Calculated properties

[r²SCAN+rVV10//rev-vdW-DF2] Si-terminated HfSi(210) (lattice constants b < c < a) with adsorbed CH₃Cl (remark: the same calculation in rev-vdW-DF2 missed its lab check): surface binding energy of the adsorbate, E_b (negative if bound) = -0.86 eV, ΔE_f (vs. CH₄(g), HCl(g), H₂(g)) = 0.08 eV